Within r2SCAN+rVV10, Ba3BiP (barium bismuth phosphide) (P2_1/c, No. 14) is found to have a mean Bader basin volume (Ba) of 32.3 Å³, a mean Bader basin volume (Bi) of 60.7 Å³ and a mean Bader basin volume (P) of 43.9 Å³. Within r²SCAN, Cs2HPO4·2H2O (P2_1/c, No. 14) is found to have a mean Bader basin volume (Cs) of 35.1 Å³, a mean Bader basin volume (H) of 1.7 Å³, a mean Bader basin volume (P) of 3.0 Å³ and a mean Bader basin volume (O) of 18.1 Å³. La2Ge3 (Immm) was studied in r²SCAN, where its mean Bader basin volume (La) equals 23.6 Å³ and its mean Bader basin volume (Ge) equals 26.2 Å³. HfMnO8Sb2 (Cmmm, No. 65) was studied in r2SCAN+U, where its mean Bader basin volume (Mn) equals 9.6 Å³, its mean Bader basin volume (Hf) equals 9.9 Å³, its mean Bader basin volume (Sb) equals 9.3 Å³ and its mean Bader basin volume (O) equals 13.3 Å³. Within r2SCAN+rVV10, Ag2CuAlTe4 (I-4) is found to have a mean Bader basin volume (Ag) of 24.2 Å³, a mean Bader basin volume (Cu) of 16.5 Å³, a mean Bader basin volume (Al) of 8.8 Å³ and a mean Bader basin volume (Te) of 39.1 Å³. Tl2CuNiF6 (thallium copper nickel fluoride) (P4/mmm, No. 123) was studied in r2SCAN+U, where its mean Bader basin volume (Tl) equals 23.5 Å³, its mean Bader basin volume (Cu) equals 9.1 Å³, its mean Bader basin volume (Ni) equals 8.5 Å³ and its mean Bader basin volume (F) equals 12.2 Å³. Within r²SCAN, S8SbTa3 (P6_3mc, No. 186) is found to have a mean Bader basin volume (Ta) of 12.3 Å³, a mean Bader basin volume (Sb) of 20.0 Å³ and a mean Bader basin volume (S) of 26.6 Å³. BrFIPu (R3m, No. 160) was studied in r2SCAN+rVV10, where its mean Bader basin volume (Pu) equals 19.4 Å³, its mean Bader basin volume (I) equals 43.4 Å³, its mean Bader basin volume (Br) equals 36.0 Å³ and its mean Bader basin volume (F) equals 11.4 Å³.